{"formula": "Sr6SnPbO2", "sg": "Fm-3m", "xc": "PBEsol+D3(BJ)", "Voigt–Reuss–Hill shear modulus [GPa]": 44.96, "E_Hill [GPa]": 106.1, "highest Γ-point phonon frequency of the simulation cell [cm-1]": 357.9, "polycrystalline Poisson's ratio ν (Hill average)": 0.180, "longitudinal wave velocity of the polycrystalline aggregate [km/s]": 4.485, "transverse wave speed cT in a polycrystalline solid [km/s]": 2.802}
{"formula": "GaAlN2", "sg": "R-3m", "case": "-1% biaxial strain in the (11-20) plane", "xc": "PBEsol", "Voigt–Reuss–Hill shear modulus [GPa]": 189.0, "E_Hill [GPa]": 458.3, "strain energy [meV atom⁻¹]": 3.653, "⟨σ∥⟩ (tension positive) [GPa]": -6.241, "polycrystalline Poisson's ratio ν (Hill average)": 0.212}
{"formula": "hexagonal ordered Ta0.5Nb0.5C", "sg": "P-6m2", "xc": "PET-OMAD-S (machine-learned potential)", "Voigt–Reuss–Hill shear modulus [GPa]": 119.7, "E_Hill [GPa]": 312.0, "elastic stiffness coefficient c11 [GPa]": 429.8, "elastic stiffness coefficient c12 [GPa]": 148.5, "elastic stiffness coefficient c13 [GPa]": 161.9, "elastic stiffness coefficient c33 [GPa]": 612.6}
{"formula": "cubic potassium telluride K2Te", "sg": "Fm-3m", "xc": "PBEsol", "Voigt–Reuss–Hill shear modulus [GPa]": 7.01, "E_Hill [GPa]": 18.07, "elastic stiffness coefficient c11 [GPa]": 24.13, "elastic stiffness coefficient c12 [GPa]": 9.42, "elastic stiffness coefficient c44 [GPa]": 6.78, "polycrystalline Poisson's ratio ν (Hill average)": 0.290}